| Compound | Case | Theory | B–O(leaving group) Wiberg bond index | Charge of the central B in Knizia's intrinsic atomic orbital scheme [e] | Leaving-oxygen IAO charge [e] |
|---|---|---|---|---|---|
| the second transition state in the aqueous cleavage of the B-O bond of B(OH)2-OSi(OH)3 (a cluster model of borosilicate glass) by HF | 6 further explicit waters, etchant at 1 mol/L, associative path; at this point: H transfer | ωB97M-V/SMD//B3LYP-D4 | 0.61 | 0.95 | -0.84 |
| second transition state in the aqueous cleavage of the B-O bond of B(OH)2-OSi(OH)3 (a cluster model of borosilicate glass) by H3PO4 | 6 further explicit waters, etchant at 1 mol/L, associative path; at this point: B-O breaks and H transfer | ωB97M-V/SMD//B3LYP-D4 | 0.27 | 0.90 | -0.84 |